DFT results

At the r2SCAN meta-GGA level, the (31-1) face of hafnium zirconium nitride (Hf₂Zr₂N₃) [No. 12] (remark: on (31−1), next to Hf and Zr) shows an energy of H2O's fragments side by side in r2SCAN of -2.57 eV.
At the r2SCAN meta-GGA level, the (001) face of Mg-Zr-Zn compound MgZr₃Zn₄ [No. 139] (remark: on the MgZr side of (001), next to Mg and Zr) shows an energy of H2O's fragments side by side in r2SCAN of -2.21 eV.
At the r2SCAN meta-GGA level, the (023) face of B1 N2 Zr4 [No. 63] (remark: on (023), O next to Zr, H to B and Zr) shows an energy of H2O's fragments side by side in r2SCAN of -2.83 eV.
According to r2SCAN meta-GGA, the (0001) surface of Li6Cu7 [R-3m] (remark: on (0001), O next to Li, H to Cu) has an energy of H2O's fragments side by side in r2SCAN of -2.71 eV.
At the r2SCAN meta-GGA level, the (110) face of Ti-W-Ga compound Ti₂WGa [No. 225] (remark: on (110), O next to Ti, H to Ti and W) shows an energy of H2O's fragments side by side in r2SCAN of -3.09 eV.
According to r2SCAN meta-GGA, the (11-21) face of chromium cobalt arsenide (CrCoAs) [No. 189] (remark: on the CoAs side of (11−21), next to Co and Cr) has an energy of H2O's fragments side by side in r2SCAN of -2.12 eV.
According to r2SCAN meta-GGA, the (10-10) face of La-Mg-In compound La₅MgIn₃ [No. 193] (remark: on (10−10), O next to La, H to In and La) has an energy of H2O's fragments side by side in r2SCAN of -2.64 eV.
At the r2SCAN meta-GGA level, the (11-20) face of Mn-Fe-Ga compound MnFe₆Ga₆ [No. 166] (remark: on (11−20), O next to Fe and Ga, H to Fe) shows an energy of H2O's fragments side by side in r2SCAN of -1.18 eV.
At the r2SCAN meta-GGA level, the (11-20) face of lithium copper germanide (Li₅Cu₂Ge₂) [No. 164] (remark: on (11−20), O next to Li, H to Ge) shows an energy of H2O's fragments side by side in r2SCAN of -1.94 eV.
According to r2SCAN meta-GGA, the (10-10) surface of Hf2TiN [P63/mmc] (remark: on (10−10), next to Hf and Ti) has an energy of H2O's fragments side by side in r2SCAN of -4.00 eV.
According to r2SCAN meta-GGA, the (111) surface of ThRu2B2 [Fddd] (remark: on (111), O next to Th, H to Ru) has an energy of H2O's fragments side by side in r2SCAN of -2.69 eV.
According to r2SCAN meta-GGA, the (10-14) surface of ScZrN2 [R-3m] (remark: on (10−14), O next to Zr, H to N) has an energy of H2O's fragments side by side in r2SCAN of -0.99 eV.
According to r2SCAN meta-GGA, the (10-10) face of vanadium aluminum nitride (V₂AlN) [No. 194] (remark: on (10−10), O next to V, H to Al and V) has an energy of H2O's fragments side by side in r2SCAN of -1.18 eV.
According to r2SCAN meta-GGA, the (001) surface of Mn4N3 [I4/mmm] (remark: on the MnN side of (001), O next to Mn, H to N) has an energy of H2O's fragments side by side in r2SCAN of -0.15 eV.
According to r2SCAN meta-GGA, the (101) face of L10 MnGa [No. 123] (remark: on (101), O next to Ga and Mn, H to Mn) has an energy of H2O's fragments side by side in r2SCAN of -0.76 eV.
At the r2SCAN meta-GGA level, the (10-10) surface of Cr3AlC2 [P63/mmc] (remark: on (10−10), next to Cr) shows an energy of H2O's fragments side by side in r2SCAN of -0.82 eV.
According to r2SCAN meta-GGA, the (111) face of zirconium iridium nitride (Zr₄Ir₂N) [No. 227] (remark: on the Zr3N side of (111), O next to Zr, H to N) has an energy of H2O's fragments side by side in r2SCAN of -2.18 eV.
According to r2SCAN meta-GGA, the (102) face of alpha-MoGe₂ (remark: on (102), O next to Ge and Mo, H to Ge) has an energy of H2O's fragments side by side in r2SCAN of -0.99 eV.
At the r2SCAN meta-GGA level, the (100) face of magnesium zirconium nitride (MgZr₃N₄) [No. 139] (remark: on (100), O next to Zr, H to N) shows an energy of H2O's fragments side by side in r2SCAN of -1.17 eV.
At the r2SCAN meta-GGA level, the (010) surface of TiCoB3 [Cmcm] (remark: on (010), O next to Co, H to B and Co) shows an energy of H2O's fragments side by side in r2SCAN of -0.23 eV.
According to r2SCAN meta-GGA, the (001) face of barium ruthenium gallium boride (BaRu₂Ga₂B) [No. 123] (remark: on (001), O next to Ba and Ga, H to Ga) has an energy of H2O's fragments side by side in r2SCAN of -1.97 eV.
At the r2SCAN meta-GGA level, the (130) surface of Ti3ZnN [Cmcm] (remark: on (130), next to Ti) shows an energy of H2O's fragments side by side in r2SCAN of -3.18 eV.
According to r2SCAN meta-GGA, the (001) face of Hf-Ni-Pd compound Hf₂Ni₂Pd [No. 127] (remark: on the Hf side of (001), next to Hf) has an energy of H2O's fragments side by side in r2SCAN of -3.43 eV.
According to r2SCAN meta-GGA, the (121) face of lithium praseodymium germanide (Li₄Pr₃Ge₄) [No. 71] (remark: on (121), O next to Li and Pr, H to Ge and Pr) has an energy of H2O's fragments side by side in r2SCAN of -2.35 eV.
According to r2SCAN meta-GGA, the (011) face of nickel platinum germanide (NiPtGe₂) [No. 11] (remark: on (011), O next to Ge, H to Ni and Pt) has an energy of H2O's fragments side by side in r2SCAN of -0.57 eV.
At the r2SCAN meta-GGA level, the (01-18) face of C3 N1 Ti4 [No. 166] (remark: on (01−18), O next to Ti, H to C) shows an energy of H2O's fragments side by side in r2SCAN of -0.78 eV.
According to r2SCAN meta-GGA, the (210) face of tungsten nickel boride (WNiB) [No. 62] (remark: on (210), O next to W, H to B and Ni) has an energy of H2O's fragments side by side in r2SCAN of -1.54 eV.
According to r2SCAN meta-GGA, the (010) face of scandium tantalum carbide (ScTa₂C₃) [No. 71] (remark: on (010), O next to Sc, H to C) has an energy of H2O's fragments side by side in r2SCAN of -0.78 eV.
According to r2SCAN meta-GGA, the (101) face of terbium cobalt germanide (TbCoGe) [No. 62] (remark: on (101), next to Co and Tb) has an energy of H2O's fragments side by side in r2SCAN of -2.36 eV.
At the r2SCAN meta-GGA level, the (112) face of zirconium tantalum boride (ZrTa₂B₄) [No. 71] (remark: on (112), O next to Ta, H to B, Ta and Zr) shows an energy of H2O's fragments side by side in r2SCAN of -2.11 eV.
According to r2SCAN meta-GGA, the (010) face of Mn-Fe-Co compound Mn₅FeCo₆ [No. 65] (remark: on the MnFeCo2 side of (010), O next to Fe and Mn, H to Co and Fe) has an energy of H2O's fragments side by side in r2SCAN of -1.91 eV.
At the r2SCAN meta-GGA level, the (001) face of Sc-Co-In compound Sc₂CoIn [No. 123] (remark: on the Sc side of (001), O next to Sc, H to Co and Sc) shows an energy of H2O's fragments side by side in r2SCAN of -3.02 eV.